Computed values

4H-SiC (P63mc) doped with lead to 3.0×10²¹ cm⁻³ (6.25% of the carbon sites), neutral dopant in a periodic supercell, hexagonal site with 4 Si neighbors, undoped r2SCAN lattice parameters, 3m site symmetry, without SOC | DFT (r2SCAN) (remark: not checked against measurements; the structure may be peculiar to so small a cell; another form is close in energy, and other methods may prefer it; the doped cell is a semimetal) | theoretical mean energy of the second-lowest Pb p level in the gap (above the valence band edge) 2.72 eV | theoretical bottom of the second-lowest Pb p level in the gap (above the valence band edge) 2.47 eV | theoretical top of the second-lowest Pb p level in the gap (above the valence band edge) 3.29 eV | filling of the second-lowest Pb p level in the gap 13 % | share on Pb of the second-lowest Pb p level in the gap 36 %